Calculated properties

r2SCAN meta-GGA run on diffusion of tungsten along the Σ3 (112)[1-10] symmetrical tilt grain boundary in face-centered cubic rhodium (remark: this method missed its lab check) finished: activation enthalpy of diffusion in the [1-10] direction, including any defect formation enthalpy = 2.87 eV, activation enthalpy of diffusion in the [11-1] direction, including any defect formation enthalpy = 2.91 eV, activation energy in the easiest direction minus the bulk value = -1.31 eV, Qgb,min − Q_bulk + E_seg = -1.36 eV
HSE06 hybrid DFT run on α-Al2O3, germanium-on-aluminum substitution adjacent to a magnesium-on-aluminum substitution, charge +1, spin 1/2, about C1 symmetry, nucleus: Al with 6 O at 1.79 to 2.22 Å, 2.22 Å from the atom with the most spin (remark: HSE06, which gave the structure, may spread the hole too far) finished: aluminum-27 nuclear quadrupole coupling eQV_zz/h = 4.99 MHz, asymmetry parameter of the electric-field-gradient (EFG) tensor = 0.62, integrated spin magnetization in the atom's Voronoi volume = -0.001 electrons, Ns↑ − Ns↓ in the atom's PAW sphere = -0.002 electrons, p-orbital spin population in the atom's PAW sphere = -0.002 electrons, atomic d spin population ρd (PAW sphere) = 0.001 electrons
TASK on r2SCAN geometries run on Ia-3 phase of In2O3 with manganese incorporated at 3.12% of its indium sites (9.5×10²⁰ dopants per cm³), neutral dopants periodically arranged on sites of symmetry 2 with 6-fold oxygen coordination, undoped lattice constants from r2SCAN, SOC omitted (remark: not checked against measurements; another form is close in energy, and other methods may prefer it) finished: total magnetization per dopant atom = 4 μB, magnetisation projected onto the Mn atom = 3.96 μB, spin magnetic moment on the atoms coordinating Mn = -0.17 μB
LAK on r2SCAN geometries run on amorphous 3:1:1 indium-gallium-zinc oxide, O atom (bonded to 2 In and 2 Zn; to 2 In and 1 Zn without the defect; 2.62 Å from the defect) at an O vacancy holding one H (charge -1; as H on metal; the missing O was bonded to 2 In and 2 Zn; nearest metals Zn at 1.7 Å, In at 1.9 Å, Zn at 2.2 Å, In at 2.4 Å and Zn at 3.3 Å) (remark: such values missed their lab check; a learned potential made the glass; it may ionize in a larger cell; metals trap two of the electrons, and in HSE06 such forms are almost never as stable as charge +1) finished: ¹⁷O quadrupolar coupling constant C_Q = 2.91 MHz
r2SCAN+rVV10//rev-vdW-DF2 run on surface step SiBrCH3* → CH3* + SiBr* on silicon/titanium-terminated C54-TiSi2(131), cell axes a < b < c (remark: not checked against measurements) finished: reaction energy E_rxn, non-interacting separate adsorbates = 0.59 eV
r2SCAN+rVV10 on rev-vdW-DF2 geometries run on Re adatom on a free-standing 1H-NbS2 monolayer containing a single top-layer S vacancy (remark: this method missed its lab check; noisy, as this method makes the sheet falsely magnetic) finished: binding strength at the deepest site, measured from the isolated atom (positive if bound) = 5.64 eV, transition-state energy for penetration relative to the free atom = -3.76 eV, most favourable site energy, adatom on the perfect sheet taken as zero = 0.34 eV, transition-state energy of through-layer migration, adatom on the pristine layer as reference = 2.22 eV
r2SCAN+rVV10 run on T-phase (P42/nmc) HfO2 (101) film with 8 layers of metal ions and vacuum on both sides, indexed with a = 3.6 Å, b = 3.6 Å, c = 5.2 Å, coverage of 4 H2O per 45 Å² on each surface (remark: this method missed its lab check; it may have no barrier to the lower form; only metastable) finished: surface energy per unit area (mean of both faces, relative to the crystal and free H2O at 0 K) = -0.28 J/m^2, reaction energy per H2O taken up by the bare film (negative if exothermic) = -1.282 eV
r2SCAN+rVV10 run on initially bare 4H-SiC(11-20), after adsorbing 18.6 F per nm², removal of one surface atom as SiF4(g), 1.07 nm² cell (remark: not checked against measurements; a rebuilt layer, which a real surface needn't reach; an upper bound) finished: ΔE_removal at the most favorable site found, with any ligands drawn from the surface = 1.16 eV
HSE06-D3(BJ)//r2SCAN+rVV10 run on (0001) LaF3, ligand transfer F* + ZrCl4 → Cl* + ZrFCl3, which hands Cl to a top La atom (originally bonded to 9 F), 1.33 nm² supercell (remark: r2SCAN+rVV10 missed its lab check on barriers; a higher saddle may lie on the way; a lower path may exist) finished: Ea from the adsorbed state = 0.49 eV, transition-state energy relative to the separated reactants = -1.68 eV, reverse activation energy from the adsorbed products = 0.56 eV, overall activation barrier including product desorption (maximum energy increase from any state to a subsequent one) = 1.81 eV
transition-state theory on RPBE with r2SCAN+rVV10's prefactor run on a single Y adatom on Ta(110) (remark: the same calculation in r2SCAN+rVV10 missed its lab check on barriers) finished: hopping rate per path in the easiest direction at 25 °C = 1.8e+10 s⁻¹, hopping rate per path in the easiest direction at 100 °C = 4.3e+10 s⁻¹
RPBE run on InAs (F-43m, No. 216), (001)[100] shear loading, all other σij = 0 (remark: not checked against measurements) finished: γ_eng at τ_peak = 29.8 %
LAK on r2SCAN geometries run on BAs (F-43m) with 6.25% of the As atoms replaced by S (2.3×10²¹ cm⁻³), periodic neutral impurities, r2SCAN lattice of the undoped host, spin-orbit coupling neglected (remark: not checked against measurements) finished: penetration of the Fermi level into the rigid conduction band of the undoped host filled with as many electrons = 0.436 eV, DOS at the Fermi level in the rigid-band approximation (undoped host, same electron density) = 9.3e+21 per eV per cm³
r2SCAN + one-dimensional multiphonon theory with HSE06 coupling run on ZnO, phosphorus-on-oxygen substitution, N↑ − N↓ equivalent to 1 μB at q = +6 and 0 μB at q = +5 (remark: it has rearranged away from the named sites; the same atoms are lower as another defect; an unsure charge correction; one vibration describes it poorly; one charge would lose its carrier to a band; other routes probably dominate; such values missed their lab check badly, and real capture can be far faster) finished: σn (direct multiphonon, 300 K, q = +6) = 5.7e-20 cm²
HSE06 hybrid DFT run on bixbyite In2O3 (Ia-3), Zr on In's site next to interstitial O, charge 0, spin 1/2, on the In site with 6 O at a mean 2.19 Å, about C1 symmetry, nucleus: O with 3 In at 2.11 to 2.23 Å and 1 Zr at 2.18 Å, 2.49 Å from the atom with the most spin (remark: this charge is never the stable one) finished: smallest-magnitude principal value of the ¹⁷O hyperfine tensor = -2.43 MHz, intermediate-magnitude principal value of the ¹⁷O hyperfine tensor = -2.69 MHz, ¹⁷O principal hyperfine coupling constant (largest in magnitude) = -15.7 MHz, core-polarization contribution to the ¹⁷O isotropic hyperfine coupling constant = 3.47 MHz
LAK on r2SCAN geometries run on indium zinc oxide (amorphous, 1 In per 5 Zn), O atom (bonded to 4 Zn at 1.92 to 2.11 Å) (the lower in coupling of 2 such), defect-free quenched configuration #6 (remark: such values missed their lab check; a learned potential made the glass; the sign means little, as η is near 1) finished: ¹⁷O quadrupolar coupling constant C_Q = 2.19 MHz
r2SCAN meta-GGA run on gallium zinc oxide (amorphous, 2 Ga per 1 Zn), Ga atom (bonded to 4 O; 3.37 Å from the defect) at interstitial H (charge +1; as a hydroxyl; nearest metals Ga at 2.4 Å, Ga at 2.6 Å, Zn at 2.6 Å, Ga at 2.6 Å and Zn at 3.2 Å) (remark: not checked against measurements; a learned potential made the glass; without the cell's charged background, about 0.2 eV higher per unit of positive charge; with the core hole its sign may differ) finished: Ga 1s binding energy shift without final-state effects, relative to the Ga average in the defect-free film = 0.20 eV, initial-state Ga 1s core-level shift (CLS) from the same atom's binding energy in the pristine structure = 0.01 eV